{"formula": "Sc2S", "sg": "P63/mmc", "case": "(10-10) surface, 8.9 Å film", "xc": "DFT-r2SCAN", "work function [eV]": 2.78}
{"formula": "Hf3Co2Ge3", "sg": "Cmcm, #63", "xc": "DFT-r2SCAN", "average volume per atom [A^3/atom]": 15.8}
{"formula": "TaAu5", "sg": "C2/m", "case": "(110) surface, 5.6 Å film", "xc": "r2SCAN+D3(BJ)-ATM", "calculated band-gap energy [eV]": 0.00}
{"formula": "In5Al2As7", "sg": "P1, #1", "case": "substitutional Hg impurity at the Al site (site 2 of 2), 1 in every 4 substituted", "xc": "DFT-HSE06", "calculated width of the largest electronic gap close to EF [eV]": 0.630, "calculated ε(lowest unoccupied) − ε(highest occupied) [eV]": 0.000}